Calculated properties

formula	symmetry	case	method	remark	result
SrCa2Zn2(100)	Cmmm	t_film = 4.4 Å	r²SCAN+SOC	-	WF 2.74 eV
Al6P3As2Sb	Cm	neutral As vacancy (site 1 of 2), 36-atom cell, from the pure elements	HSE06	doubtful: it includes the strain energy of another functional's geometry	formation energy E_f 4.20 eV